bismuth copper sulfide Bi7Cu4S12 [No. 12], r2SCAN-relaxed structure, b < c < a by r²SCAN with spin–orbit coupling → resistivity scaling figure of merit ρλ (constant-λ approximation, from orientation-averaged σ) 93.9 ×10⁻¹⁶ Ω m²
perovskite phase of BaZrO3, (001) thin film, -2% in-plane biaxial strain, I4/mcm, pseudocubic setting with a ≤ b, single domain, clamped cell, 0 K by DFT-LDA (remark: not checked against measurements) → large-signal ε_r (E ⊥ film plane, ±1 MV/cm) 54.2, out-of-plane induced polarization at 1 MV/cm 4.71 μC cm⁻², out-of-plane W_st at 1 MV/cm 2.40 J/cm³
[CuF3]²⁻ anion in water, distorted T-shaped, singlet by B3LYP-D4/C-PCM with no outer waters → smallest bond length between Cu and F 1.900 Å, longest Cu–F bond distance 2.299 Å
sublimation Ti2(OiPr)4Cl4(s) → Ti2(OiPr)4Cl4(g), molecular solid, P21/c, 2 f.u. per primitive cell by PBE0-D4//rev-vdW-DF2 (remark: the same calculation in rev-vdW-DF2 missed its lab check on differences between like compounds) → ΔE_sub (static, no vibrations) 117.6 kJ mol⁻¹, enthalpy change on sublimation at 298 K 113.6 kJ mol⁻¹, D4 contribution to ΔE_sub (static) 123.4 kJ mol⁻¹
underdense amorphous InGaZnO4 of density 4.75 g/cm³, O atom (bonded to 2 In and 1 Ga; 3.32 Å from the defect) at an O vacancy (charge +2; the missing O was bonded to 1 In and 2 Ga; nearest metals Ga at 1.9 Å, Ga at 2.0 Å, In at 2.4 Å, Ga at 3.3 Å and Ga at 3.5 Å) by HSE06 on r²SCAN geometries (remark: such values missed their lab check; a learned potential made the glass) → C_Q(¹⁷O) 4.70 MHz
4H-SiC, point defect Cu_Si, polytype 4H, site Si(h), charge state 0, 3 unpaired e⁻, defect conc. 1E20/cm³ by HSE06 (partly with r²SCAN force constants) + T-matrix and Boltzmann transport (remark: the same calculation in r2SCAN missed its lab check; leaves out scattering by the defect's spin or reorientation; from a small supercell, whose images affect the defect strongly) → in-plane (⊥ c) lattice thermal conductivity at room temperature 212 W/m·K, phonon thermal conductivity parallel to the c-axis at room temperature 185 W/m·K
Hf0.5Zr0.5O2 (Pca2₁), (101) film, equibiaxial strain 0%, one SQS realization, cell contents Hf16Zr16O64 by DFT-LDA (remark: not checked against measurements) → a-axis length 5.197 Å, b-axis lattice parameter 4.997 Å, cell length c 5.013 Å
amorphous multicomponent oxide with In, Ga and Zn cations in a mole ratio of 2:1:2, O atom (bonded to 1 In, 2 Ga and 1 Zn at 1.86 to 2.24 Å), no defects, quench #2 by LAK on r²SCAN geometries (remark: such values missed their lab check; a learned potential made the glass) → C_Q(¹⁷O) -3.21 MHz
third intermediate in the aqueous cleavage of the Ga-O bond of Ga(OH)2(H2O)-OGa(OH)2(H2O) (a cluster model of Ga2O3) by HO2⁻ (keeping its O-O bond), 3 further explicit waters, etchant at 1 mol/L, a path on which the metal first binds the new group; at this point: with the bond whole and a new group other than water on the metal by ωB97M-V/SMD//B3LYP-D4 → Ga–O(leaving group) Wiberg bond index 0.50, charge of the central Ga in Knizia's intrinsic atomic orbital scheme 1.36 e, IAO atomic charge on the departing O atom -0.84 e
clean (0001) surface of ruthenium, reaction WF6 → WF5* + F*, simulation cell cross-section 1.01 nm² by RPBE//r²SCAN+rVV10 (remark: r2SCAN+rVV10 missed its lab check on barriers; a higher saddle may lie on the way) → barrier height measured from the adsorbed state 0.20 eV, transition-state energy referenced to the reactants at infinite separation 1.15 eV
decomposition of Hf(N(CH3)2)2* to Hf(N(CH3)2)* and N(CH3)2* on the Hf/N-terminated (100) surface of HfN by harmonic transition-state theory on optB88-vdW//rev-vdW-DF2 (remark: the same calculation in rev-vdW-DF2 missed its lab check on barriers; the program warned about an electronic state) → 200 °C forward rate constant, log10(k/s⁻¹) -2.7, 300 °C forward rate constant, log10(k/s⁻¹) 0.0, 400 °C forward rate constant, log10(k/s⁻¹) 1.9, log₁₀(k_−1/s⁻¹), reverse step, per site with θ = 1 for each reacting adsorbate, T = 300 °C 9.0
amorphous In-Ga-Zn oxide (In:Ga:Zn = 5:1:6), In atom (neighbours O at 2.11, 2.16, 2.18, 2.23, 2.31 and 2.36 Å; nearest metal Zn at 2.95 Å; 4.38 Å from the defect) at an O vacancy (charge +1; the missing O was bonded to 1 In, 1 Ga and 1 Zn; nearest metals Ga at 1.8 Å, Zn at 2.1 Å, In at 2.4 Å, Zn at 3.3 Å and Zn at 3.8 Å) by HSE06 on r²SCAN geometries (remark: a learned potential made the glass; it may ionize in a larger cell; this form is never the stable one in HSE06) → site-projected s spin magnetisation (PAW sphere) 0.002 electrons, on-site p spin magnetisation within the PAW radius 0.001 electrons, d-projected spin population within the atomic PAW sphere 0.000 electrons
an O vacancy with added 2 H near the interface of amorphous Al2O3 on amorphous InGaZnO4, 0.7 Å into the amorphous InGaZnO4 from interface 2 by r2SCAN meta-GGA (remark: one site in one model; one charge is only metastable; the glass itself may hold the carrier; the same calculation in HSE06 missed its lab check) → +2/0 CTL referenced to the VBM of amorphous InGaZnO4 2.43 eV
fluorinated m-ZrO2(-111) with 18.0 F/nm², reaction Zr(C2H5)3* + F* + Zn(C2H5)2(g) → Zr(C2H5)4* + ZnF(C2H5)(g) at a top Zr atom (originally bonded to already come out onto the surface, 6.4 Å from its site, and has 6 F), reconstructed surface, 1.33 nm² cell by ωB97M-V//r²SCAN+rVV10 (remark: not checked against measurements; includes a rearrangement of the surface; the surface has many rebuilt forms, and lower ones may exist; the surface is metastable, as it has a lower form) → reaction energy of the ligand's uptake 1.61 eV
the gas-phase dissociative electron attachment e⁻ + WOS2 → WS2⁻ + O by CCSD(T)//ωB97X-D3(BJ) (remark: not checked against measurements; a large triples correction) → thermodynamic energy threshold E_thr at 0 K 4.09 eV
W at the S position paired with a vacancy of S across the layer in a free-standing 2H-WS2 monolayer by HSE06 hybrid DFT (remark: not checked against measurements) → complex binding energy for neutral pair from neutral constituents (positive means attraction) 0.13 eV
amorphous Si3N4 with 4.3 F and 4.3 NH per nm², etch step (*N)2SiF2 + HCl(g) → (*N)SiClF2 + *NH (HCl breaking the Si-N back bond; once the site has reacted with 1 HF), at the Si that starts bonded to F at 1.58, F at 1.58, N at 1.72 and N at 1.74 Å, whose 1.72 Å bond breaks, 1.16 nm² cell by rev-vdW-DF2//r²SCAN+rVV10 (remark: not checked against measurements; one patch of a glass that a learned potential made; one site of one small amorphous model; the surface is metastable, as it has a lower form) → energy of adsorption before reaction (negative = favourable) -0.31 eV, product energy relative to the separated reactants at the best site found -0.88 eV
oxidative attack of aqueous H2O2 on the Ge–Si bond of the Ge(OSiH3)3-SiH3 cluster used to model SiGe below its native oxide, 1 M etchant, +3 explicit H2O, multi-step oxidation by ωB97M-V/SMD//B3LYP-D4 (remark: this method missed its lab check) → ΔE_elec of the product complex vs. separated reactants -484.9 kJ mol⁻¹
MoO2Cl2 on CH3/Mo(110) at a precoverage of 7.1 CH3/nm², cell cross-section 1.12 nm^2 by rev-vdW-DF2 → adsorbate net charge from Bader charge analysis -2.22 e, work function change upon adsorption, ΔΦ 0.94 eV, ω_max of the adsorbate (harmonic) 551 cm⁻¹
titanium nitride TiN, point defect Ga_Ti by r2SCAN meta-GGA (remark: not checked against measurements) → diagonal component of the isotropic elastic dipole tensor, P_11 = P_22 = P_33 (positive for lattice expansion) 0.9 eV
tetragonal (P42/nmc) HfO2 doped with Mo on 12.5% of the cation sites and charge-compensating vacancies on 6.25% of the cation sites, zero stress, one Hf26Mo4O64 special quasirandom structure (SQS) by r²SCAN+rVV10 (remark: the tetragonal cell is distorted, and is tetragonal only on average) → crystal density 9.451 g/cm3, effective polar phonon frequency 238 cm⁻¹
the gas-phase dissociative ionization e⁻ + Cu(acac)(CO) → Cu(CO)⁺ + acac + 2 e⁻, acac: acetylacetonato by PBE0-D3(BJ)//ωB97X-D3(BJ) (remark: not checked against measurements) → thermodynamic energy threshold E_thr at 0 K 11.08 eV
a-SiO2 functionalized with OH at 4.1 groups/nm², C atom (in C9H24HfN3; bonded to 3 H and N; one of 3 alike) of the adsorbed product of the step O-H* + Hf(NEtMe)4 → O-Hf(NEtMe)3* + HNEtMe, surface coverage 0.69 nm⁻² by PBEsol ΔSCF on r²SCAN+rVV10 geometries (remark: not checked against measurements; one small patch, and a learned potential made the glass; the surface is metastable, as it has a lower form; the product may have lower forms) → XPS chemical shift of C 1s referenced to C bonded to 3 H and one N in TEMAHf vapor 0.36 eV
a C dangling bond (backed by three Si) near the interface of SiO2 on the polar faces of 4H-SiC, 1.0 Å into the 4H-SiC from interface 2, the C face, (000-1), of 4H-SiC against SiO2 by HSE06 hybrid DFT (remark: one site in one model; this method missed its lab check) → isotropic C-13 hyperfine coupling of the atom with the largest spin density, charge state 0 101.3 MHz
cubic Laves phase Al2La [Fd-3m] by DFT (PBEsol) (remark: not checked against measurements) → squared Drude plasma energy 14.0 eV²
gas-phase dissociative electron attachment e⁻ + CoCp(OH2) → CoCp⁻ + H2O by ωB97M-V//ωB97X-D3(BJ) (remark: not checked against measurements; a structure keeps a stray imaginary mode) → thermodynamic energy threshold E_thr at 0 K 0.15 eV
second transition state in the aqueous cleavage of the Si-N bond of Si(NHSiH3)2F-NHSiH3 (a cluster model of silicon nitride) by F⁻, 3 further explicit waters, etchant at 1 mol/L, associative path; at this point: 2 H transfers by B3LYP-D4/C-PCM → Si-N bond distance (bond to the leaving group) 1.737 Å, magnitude of the imaginary vibrational frequency 976 cm⁻¹
amorphous In-Zn oxide (In:Zn = 1:1), O atom (neighbours Zn at 2.02 Å (which has 3 O), Zn at 2.03 Å (5 O), In at 2.06 Å (5 O), In at 2.15 Å (5 O); 2.67 Å from the defect) at an O vacancy (charge 0; the missing O was bonded to 3 In and 1 Zn; nearest metals Zn at 1.8 Å, In at 2.0 Å, In at 2.5 Å, In at 2.7 Å and Zn at 2.8 Å) by r2SCAN meta-GGA (remark: not checked against measurements; a learned potential made the glass; with the core hole its sign may differ) → initial-state O 1s binding energy relative to the average for oxygen in the defect-free film 0.17 eV, initial-state O 1s core-level binding energy shift relative to the same atom in the defect-free structure 0.38 eV
clean (110) surface of tungsten, reaction Hf(OtBu)4 → Hf(OtBu)3* + OtBu* (Hf(OtBu)4 = tetrakis(tert-butoxo)hafnium) at a full inhibitor layer of acetic acid (bound by AcOH → C2H3O2* + ½ H2; 7.4 per nm²), less one molecule per cell,, lateral cell area 1.48 nm², under 10 Pa of gas by transition-state theory on optB88-vdW//r²SCAN+rVV10 (remark: not checked against measurements; from a constrained structure, not a true saddle; the final products' energy is unknown; the inhibitors move aside, over an unknown barrier; with estimated vibrations) → log10 of the net rate per site in s⁻¹ at 150 °C, ignoring competing reactions -64.2, log10 of the net rate per site in s⁻¹ at 250 °C, ignoring competing reactions -53.3, log10 of the net rate per site in s⁻¹ at 350 °C, ignoring competing reactions -45.9
otherwise H-terminated Si(001)-(2×1) with rebonded SB steps, reaction Br* + H* → HBr(g) (recombinative desorption) at the two atoms of the upper terrace's last dimer (Ge-Br and Ge-H), periodic surface cell, 4.73 nm² by r²SCAN+rVV10 (remark: the saddle may be that of another motion) → TS distance between the Br and H atoms that become bonded 1.42 Å, TS bond length of the Ge–H bond that is cleaved 3.97 Å, TS bond length of the Ge–Br bond that is cleaved 3.04 Å, lower bound on the imaginary frequency of the transition state 107 cm⁻¹
Rh [No. 225], diffusion of interstitial F by r²SCAN+rVV10 on rescaled r²SCAN geometries (remark: not checked against measurements) → migration barrier for 3D diffusion without ZPE correction 1.04 eV, E_m for 3D diffusion (incl. r2SCAN ZPE) 0.99 eV
Ca-Mg-Pd compound Ca2MgPd2 [No. 71], structure optimized with r2SCAN, axes chosen so that c > b > a by PBEsol + Boltzmann transport with a constant relaxation time (remark: the same calculation in r2SCAN missed its lab check on Hall coefficients for a constant mean free path; the mean Hall coefficient's sign depends on the scattering that is assumed) → ordinary low-field Hall coefficient R_H for B ∥ a at 295 K (negative for electrons) 0.282 ×10⁻¹⁰ m³/C, ordinary R_H at 295 K (H ∥ b, low-field limit, negative if electron-like) -0.476 ×10⁻¹⁰ m³/C, ordinary weak-field Hall coefficient at 295 K with the field along the c axis (negative for electron-like carriers) 0.593 ×10⁻¹⁰ m³/C, orientationally averaged weak-field ordinary Hall coefficient at 295 K 0.133 ×10⁻¹⁰ m³/C